Computed values

Crystal & Space group & System & Functional & Remark & Defect formation energy [eV] \\
\hline
Sb2Se3 & Pnma & neutral Se-on-Sb antisite (5-fold site), 40-atom cell, Se-rich & PBE+D3(BJ) & - & 0.99 \\
aluminum chloride (AlCl₃) & C2/m, #12 & neutral oxygen at an interstitial site, under -1.5% of biaxial strain in the (001) plane, 32-atom cell, Al-rich & PBE+D3(BJ) & - & -0.02 \\
Ga₅AlN₆ & Cm, #8 & neutral aluminum-on-gallium antisite defect (site 1 of 5), 36-atom cell, from the pure elements & PET-OMat-S (machine-learned potential) & - & -1.85 \\
TiSnS₄ & P3m1, #156 & neutral oxygen at an interstitial site, 24-atom cell, from the pure elements & PBE+D3(BJ) & - & -1.12 \\
ruthenium (Ru) & Fm3̄m, #225 & neutral hydrogen at an interstitial site, 27-atom cell, from the pure elements & DFT-PBE & - & 0.17 \\
Sn₂Ge₃Si₃ & Pm, #6 & neutral tin-on-silicon antisite defect (next to 1 Ge and 3 Sn), 32-atom cell, from the pure elements & DFT-r2SCAN & - & 0.41 \\
InGa₃Al₂P₆ & P3m1, #156 & neutral missing phosphorus atom (site 4 of 6), 36-atom cell, from the pure elements & PBEsol+D3 & doubtful: it includes the strain energy of another functional's geometry & 3.75 \\
Sc2SeTe2 & P-6m2 & neutral Sc interstitial, 35-atom cell, from the pure elements & MACE-MPA-0 (machine-learned potential) & - & -1.40 \\
Hg₅In₂Te₈ & I4̄m2, #119 & neutral mercury self-interstitial, 30-atom cell, from the pure elements & revPBE+D3 & doubtful: it includes the strain energy of another functional's geometry & 1.48 \\
Bi₃Te₂Se & P3m1, #156 & neutral missing bismuth atom (site 3 of 6), 36-atom cell, from the pure elements & PBE+D4 & doubtful: it includes the strain energy of another functional's geometry & 2.17 \\
CaZrNb2O8 & C2 & neutral O vacancy (site 1 of 4), 24-atom cell, from the pure elements & MS2 & doubtful: it includes the strain energy of another functional's geometry & 5.49 \\
Ge₃Si₃N₈ & P6̄, #174 & neutral copper at an interstitial site, 28-atom cell, from the pure elements & DFT-r2SCAN & doubtful: it includes the strain energy of another functional's geometry & 4.03 \\
SnSSe & - & neutral Se-on-S antisite (site 2 of 3) in a sheet, 27-atom cell, from the pure elements & PET-OMat-S (machine-learned potential) & - & 0.05 \\
CSi5N8 & I-4 & neutral Si vacancy (site 2 of 2), 56-atom cell, from the pure elements & DFT-PBEsol & - & 10.40 \\
CsCl-type MgPd & Pm-3m & neutral Pd-on-Mg antisite, 32-atom cell, Mg-rich & DFT-PBEsol & - & 2.21 \\
C15 HfZn₂ & Fd3̄m, #227 & neutral hydrogen at an interstitial site, 24-atom cell, Zn-rich & PET-OMAD-S (machine-learned potential) & - & -0.21 \\
RhNiAs & P4/nmm, #129 & neutral missing rhodium atom, 24-atom cell, from the pure elements & PET-OMat-S (machine-learned potential) & - & 0.62 \\
magnesium oxide (MgO) & Fm3̄m, #225 & neutral missing oxygen atom, 54-atom cell, Mg-rich & SevenNet-0 (machine-learned potential) & - & 1.99 \\
MgGeSSe & R3m & neutral Ge vacancy, 28-atom cell, from the pure elements & DFT-PBE & - & 0.72 \\
YSc₂N₃ & P2/m, #10 & neutral yttrium-on-scandium antisite defect (site 1 of 3), 24-atom cell, from the pure elements & DFT (LDA) & doubtful: it includes the strain energy of another functional's geometry & 0.14 \\
Cu2NI & I-4m2 & neutral Cu vacancy, 36-atom cell, from the pure elements & DFT (LDA) & - & 1.74 \\
α-silicon nitride & P31c, #159 & neutral missing silicon atom (site 2 of 2), 28-atom cell, N-rich & DFT-PBEsol & doubtful: it includes the strain energy of another functional's geometry & 8.40 \\
rock-salt niobium carbide & Fm3̄m, #225 & neutral nitrogen at an interstitial site, 54-atom cell, C-rich & DFT (LDA) & doubtful: it includes the strain energy of another functional's geometry & 2.13 \\
ThCr2Si2-type BaPd₂As₂ & - & neutral missing palladium atom, 25-atom cell, from the pure elements & DFT-PBE & - & 0.83 \\